Computed values

Calculations on a (100)-oriented slab of Mn3Ga2Al2 (thickness t ≈ 8 Å (ordered-cell indices)) with HISS (remark: doubtful) yield an E_vac − EF of 4.57 eV.

With r2SCAN, we obtain for a (101)-oriented slab of Co3Ni2Al5 (t_film ≈ 11 Å, surface ∥ parent {510}_cubic) (remark: doubtful) an E_vac − EF of 4.18 eV.

Calculations on tetragonal YAuBi2(100) surface [P4/nmm, tetragonal] (9.2-Å-thick slab) with optB86b-vdW yield an E_vac − EF of 4.05 eV.

Calculations on the (110) surface of Pd3Te [I-4] (14.4 Å film) with PBEsol yield an E_vac − EF of 4.61 eV.

With r²SCAN+SOC, we obtain for hexagonal SrGa5(11-20) surface [P6/mmm, hexagonal] (6.8-Å-thick slab) an E_vac − EF of 3.55 eV.

Calculations on the (11-20) surface of Pt2ZnGe2 [P-3m1] (8.6 Å film) with HSE06 yield an E_vac − EF of 4.49 eV.

Calculations on a (10-10) film of Ti2NiAl3 (about 9 Å thick (on the ordered crystal's own axes), with Si for the outermost Al) with PBEsol yield an E_vac − EF of 4.06 eV.

With r2SCAN, we obtain for a (100)-oriented slab of V3Mo (approximately 9 Å thick, {100} in cubic notation, with niobium replacing the outermost vanadium) an E_vac − EF of 4.16 eV.

With SG4, we obtain for hexagonal Zr2V3Ru(10-10) surface [P63/mmc, hexagonal] (9.0-Å-thick slab) an E_vac − EF of 3.47 eV.

With HSEsol, we obtain for tetragonal Zr4CuGa(101) surface [P4/mcc, tetragonal] (8.1-Å-thick slab) an E_vac − EF of 3.53 eV.

Calculations on a (100) film of WCo3 (about 8 Å thick ({0001} on the underlying hexagonal axes), with Ir for the outermost Co) with HSE06 (remark: doubtful) yield an E_vac − EF of 5.27 eV.

With HSE06, we obtain for monoclinic La2ZnSi(010) surface [P21/m, monoclinic] (6.2-Å-thick slab) an E_vac − EF of 2.89 eV.

With HSE06, we obtain for monoclinic Y3Cu4Zn2(110) surface [C2/m, monoclinic] (11.6-Å-thick slab) an E_vac − EF of 3.48 eV.

With HSE03, we obtain for monoclinic Ag5Te2Se(010) surface [C2/c, monoclinic] (13.4-Å-thick slab) an E_vac − EF of 5.45 eV.

Calculations on hexagonal BaPdAs(11-20) surface [P-6m2, hexagonal] (6.5-Å-thick slab) with r²SCAN+SOC yield an E_vac − EF of 3.04 eV.

With r2SCAN, we obtain for tetragonal Zr8Au(100) surface [I4/mmm, tetragonal] (9.5-Å-thick slab) an E_vac − EF of 3.42 eV.

Calculations on monoclinic CaAs2(010) surface [P21/m, monoclinic] (3.8-Å-thick slab) with PBEsol yield an E_vac − EF of 3.82 eV.

Calculations on a (110)-oriented slab of Sc4Ru3Si (thickness ≈ 9 Å, indices referred to the ordered cell, Ni substituted for the outermost Ru) with r2SCAN yield an E_vac − EF of 3.93 eV.

Calculations on monoclinic Mg3Hf2TaN6(100) surface [C2/m, monoclinic] (19.9-Å-thick slab) with v2-sregTM yield an E_vac − EF of 2.26 eV.

Calculations on a two-dimensional (2D) nanosheet of CuSO4 with WC (remark: doubtful) yield an E_vac − EF of 6.86 eV.

Calculations on cubic CaYIr(110) surface [F-43m, cubic] (11.9-Å-thick slab) with optB86b-vdW yield an E_vac − EF of 3.26 eV.

With HSE06, we obtain for the (11-20) surface of Co3AgCu2 [P3m1] (3.8 Å film) (remark: doubtful: the run may have ended in a false, metastable or unconverged electronic or spin state) an E_vac − EF of 4.06 eV.

With r2SCAN, we obtain for the (0001) surface of Mg2PtSn [P63/mmc] (12.6 Å film) (remark: doubtful) an E_vac − EF of 2.61 eV.

With PBEsol, we obtain for a Pb-on-Ir substitution (Pb_Ir) in a sheet of IrSF (1/12 substitution) (remark: doubtful) an E_vac − EF of 5.26 eV.